DFT results

Q: What does DFT-r2SCAN give for K3PaO4 [Cmmm]?
A: The mean electron effective mass is 6.90 electron masses.

Q: What does DFT-r2SCAN give for ZrSr3F10 [Cmcm, #63]?
A: The mean electron effective mass is 12.00 electron masses.